First-principles data

With r2SCAN meta-GGA, we obtain for K₂ThCl₄IBr [No. 8] a cell volume per atom of 36 Å3/atom.
With SevenNet-0 (machine-learned potential), we obtain for ScTaP2 [P4/mmm] a cell volume per atom of 17 Å3/atom.
With DFT (PBEsol), we obtain for WMoRh₆ [No. 187] a cell volume per atom of 14 Å3/atom.
With PET-OMAD-S (machine-learned potential), we obtain for Ge₃Pb₅ [No. 215] a cell volume per atom of 34 Å3/atom.
With r2SCAN meta-GGA, we obtain for Zr₈Pd [No. 139] a cell volume per atom of 22 Å3/atom.
Calculations on PdPt₂Pb₂ [No. 166] with r2SCAN meta-GGA yield a cell volume per atom of 21 Å3/atom.
With PET-MAD-S 1.6+D3(BJ) (machine-learned potential), we obtain for Ga7P3AsSb3 [R3m] a cell volume per atom of 24 Å3/atom.
Calculations on In₄GaP₃Sb₂ [No. 160] (+1.6% biaxial strain in the (11-20) plane) with DFT (PBEsol) yield a cell volume per atom of 28 Å3/atom.
Calculations on LuScV₂O₈ [No. 119] with PET-OMAD-S+D3(BJ) (machine-learned potential) yield a cell volume per atom of 12 Å3/atom.
Calculations on CaCu₂S₂ [No. 164] with DFT (PBEsol) yield a cell volume per atom of 17 Å3/atom.
With MACE-MPA-0 (machine-learned potential), we obtain for HfZrCGe [No. 187] a cell volume per atom of 16 Å3/atom.
Calculations on Ti₂VB₆ [No. 191] with DFT (PBEsol) yield a cell volume per atom of 8 Å3/atom.
With DFT (PBEsol), we obtain for Li₃Te₂ [No. 99] a cell volume per atom of 23 Å3/atom.
With rev-vdW-DF2, we obtain for Zr₄GeSi [No. 97] a cell volume per atom of 20 Å3/atom.
Calculations on SrCaS2 [R-3m] with r2SCAN meta-GGA yield a cell volume per atom of 25 Å3/atom.
Calculations on AuCd-type MoPt (-2.4% biaxial strain in the (010) plane) with r2SCAN+SOC yield a cell volume per atom of 15 Å3/atom.